First-principles data

Calculations on Ta2IrNi8 (C2/m) (+1.5% biaxial strain in the (001) plane) with r2SCAN yield a theoretical E_gap of 0.0 eV.

With HSE06, we obtain for CsMg3CdP3 (Pmm2) a theoretical E_gap of 1.9 eV.